DFT results

When a hydrogen interstitial defect (H_i) in sulvanite-type Cu3TaS4 in P-43m, #215 is calculated with r2SCAN with HSE06 band edges, the ε(+1/0) − E_v is 1.42 eV, the E_c − ε(+1/0) is 1.50 eV, the ε(0/−1) − E_v is 1.77 eV and the E_c − ε(0/−1) is 1.15 eV. When an oxygen vacancy (V_O) in Lu(SeO3)F in P2_1/m, #11 (crystallographic site 2e, x/a = 0.08, y/b = 0.25, z/c = 0.47) is calculated with r2SCAN with HSE06 band edges (remark: further charges may be stable), the unpaired electron count at charge +2 is 0.00, the unpaired electron count at charge +1 is 1 and the unpaired electron count at charge 0 is 0.00. We ran r2SCAN with HSE06 band edges on a magnesium-on-arsenic antisite (Mg_As) in Mg2AsN3 in Cmc2_1, #36 and found that its ε(−2/−3) − E_v is 3.06 eV and its E_c − ε(−2/−3) is 1.04 eV. We ran hybrid DFT (HSE06) on the (60-1) surface of CaSb2O4 in C2/m (ending in half a plane of Sb over O, O, O, half a plane of Sb, Ca, half a plane of Sb, O, O, O, O, O, half a plane of Sb and Ca, from the bulk band edges) and found that its ionisation energy is 5.72 eV. We ran r2SCAN with HSE06 band edges on Br on Se's site in RuSe2 in Pa-3 and found that its ε(+1/0) − E_v is 1.25 eV and its E_c − ε(+1/0) is 0.01 eV. When the (10-10) surface of Y3Mg3RhCuZn in P-6 (ending in Zn over Y) is calculated with DFT (r2SCAN), the workfunction is 3.57 eV. We ran r2SCAN with HSE06 band edges on erbium on the aluminum site (Er_Al) in AlN (Δμ at the growth limit of lowest defect ΔH_f) and found that its formation energy with the Fermi level at midgap is 1.95 eV. We ran hybrid DFT (HSE06) on the hexagonal WSi2 (10-11) surface in P6_222, #180 (top layer a half-occupied layer of Si, then Si, from the bulk band edges) and found that its ionisation energy is 4.34 eV. We ran RPA+ on r2SCAN's orbitals on boron diffusing interstitially in Ge (+1 charge state) and found that its migration barrier in all three dimensions is 0.43 eV. We ran r2SCAN+rVV10 with HSE06 band edges on sulfur on the oxygen site (S_O) in αII-VO(PO4) (2c site (0.25, 0.25, 0.75), most favorable growth conditions for this defect) and found that its formation energy with the Fermi level at midgap is 2.44 eV. When the NaLaNiWO6 (001) surface in P2_1/m, #11 (top layer a half-occupied layer of Na2O2, then WO2) is calculated with r2SCAN+U, the shift of the outer O atoms toward the vacuum, relative to the slab midplane is 0.02 Å and the shift of the outer Na atoms toward the vacuum, relative to the slab midplane is -0.34 Å. When a cadmium-on-tin antisite (Cd_Sn) in Ag2CdSnS4 in Pc, #7 is calculated with hybrid DFT (HSE06) (remark: further charges may be stable), the ε(0/−1) − E_v is 0.33 eV, the E_c − ε(0/−1) is 1.25 eV, the ε(−1/−2) − E_v is 0.90 eV and the E_c − ε(−1/−2) is 0.68 eV. When a hydrogen interstitial defect (H_i) in Ag2Al2SeS3 in C2, #5 is calculated with r2SCAN with HSE06 band edges, the 0–0 transition energy for electron capture starting from charge state 0 is 1.48 eV, the Franck-Condon shift d_FC for capture of an electron by a center of charge 0 is 1.11 eV, the average phonon energy ⟨ħω⟩ for electron trapping at a defect of charge 0 is 29 meV, the lower-bound estimate of the Huang–Rhys parameter S for electron trapping in charge state 0 is 38.7 and the classical electron capture barrier for charge state 0 is 0.03 eV. We ran DFT (r2SCAN) on the Y5Ir2O12 (001) surface in C2/m, #12 (top layer a half-occupied layer of Ir, then 2 O) and found that its specific surface energy is 1.12 J/m^2. We ran DFT (r2SCAN) on manganese dissolved at low concentration in Sc4GeS2 in Cmcm, #63 (remark: it replaces Ge; with a chemical potential of -2.45 eV for the replaced atom) and found that its E_sol relative to the pure solute element is 0.27 eV. We ran r2SCAN with HSE06 band edges on an oxygen vacancy (V_O) in β-ZnC2O4 (crystallographic site 4e, x/a = 0.36, y/b = 0.71, z/c = 0.64) (remark: further charges may be stable) and found that its 0–0 transition energy for electron capture starting from charge state +2 is 3.10 eV, its Franck-Condon shift d_FC for capture of an electron by a center of charge +2 is 1.85 eV, its average phonon energy ⟨ħω⟩ for electron trapping at a defect of charge +2 is 86 meV, its classical electron capture barrier for charge state +2 is 0.21 eV, its luminescence peak if a centre of charge +2 captures an electron radiatively is 1.25 eV and its luminescence band width at 300 K for capture of an electron by the defect with charge +2 is 0.97 eV.